Simulation summary

Formula & Case & Functional & Remark & Result \\
\hline
EtSH adsorbed on AlN(10-10), with one F on each top Al and one H on each top N & coverage 1.08 × 10¹⁴ cm⁻², molecular state & r2SCAN+rVV10 & - & shortest hydrogen bond donated by surface N-H groups, H···S distance 2.59 Å \\
OH adsorbed on fluorinated MgO(111), with 13.1 bridging F per nm² & coverage 1.09 per nm², intact & r2SCAN+rVV10 & - & shortest donor-H-to-acceptor distance in O-H···F hydrogen bonds from the adsorbate 2.17 Å; largest O-H bond length change upon adsorption 0.001 Å \\
EtOH adsorbed on α-cristobalite SiO2(101) with 4.9 NH2 per nm² & coverage 0.61 per nm², intact & r2SCAN+rVV10 & the surface is metastable, as it has a lower form & shortest donor-H-to-acceptor distance in O-H···N hydrogen bonds from the adsorbate 1.96 Å; largest O-H bond length change upon adsorption 0.018 Å \\
SiMe3(NHSiMe3) adsorbed on fluorinated anatase TiO2(101), with 5.2 terminal F and 5.2 bridging F per nm² & coverage 0.86 per nm², intact & r2SCAN+rVV10 & the gap nearly closes, so it's sensitive to the cell and method & shortest donor-H-to-acceptor distance in N-H···F hydrogen bonds from the adsorbate 2.02 Å; largest Si-N bond length change upon adsorption 0.013 Å \\
MeOH adsorbed on Si(111), with one F on each top Si atom & coverage 0.87 × 10¹⁴ cm⁻², molecular state & r2SCAN+rVV10 & an idealized termination & shortest donor-H-to-acceptor distance in O-H···F hydrogen bonds from the adsorbate 1.89 Å; largest C-O bond length change upon adsorption 0.015 Å; largest C-H bond length change upon adsorption -0.006 Å; largest O-H bond length change upon adsorption 0.003 Å \\